Computed values

ωB97X-D3(BJ) predicts that the gas-phase protolysis TaH2Cp2F + HF → TaHCp2F2 + H2 has an internuclear distance R(H–H) of the bond created in the second product of 0.76 Å and a MBO of the newly formed H–H bond in the second product of 1.00. ωB97X-D3(BJ) gives the product complex of the gas-phase protolysis TaH2Cp2I + HI → TaHCp2I2 + H2 (multiplicity = 1) a hydrogen–hydrogen distance for the bond formed by the reaction of 0.76 Å and a H–H Mayer bond order (bond formed in the reaction) of 0.98. ωB97X-D3(BJ) gives the reactant complex (RC) of the protolysis SiH2I2(g) + HN(CH3)2(g) → SiHI2N(CH3)2(g) + H2(g) (multiplicity = 1) a hydrogen–hydrogen distance for the bond formed by the reaction of 2.72 Å and a H–H Mayer bond order (bond formed in the reaction) of 0.00. ωB97X-D3(BJ) predicts that the transition state of the gas-phase protolysis TaH3Cp2 + HCl → TaH2Cp2Cl + H2 (on the singlet potential energy surface) has a H···H distance (forming bond) of 0.78 Å and a Mayer bond order for the newly forming hydrogen–hydrogen bond of 0.81.